Calculated properties

formula & case & functional & remark & O 1s binding energy shift in the initial-state approximation, relative to the O mean in the pristine film [eV] & initial-state O 1s core-level binding energy shift relative to the same atom in the defect-free structure [eV] \\
\hline
low-density a-InGaZnO$_{4}$ model with ρ = 5.53 g·cm⁻³ & O atom (bonded to 1 In and 2 Ga; 2.81 Å from the defect) at interstitial H (charge -1; as a hydroxyl; nearest metals Ga at 2.2 Å, Zn at 2.4 Å, In at 2.7 Å, Ga at 2.8 Å and Zn at 2.9 Å) & DFT (r2SCAN) & not checked against measurements; a learned potential made the glass; metals trap two of the electrons, and in HSE06 such forms are almost never as stable as charge +1; includes a lasting rearrangement of the glass; without the cell's charged background, about 0.2 eV higher per unit of positive charge; with the core hole its sign may differ & -0.33 & -0.41 \\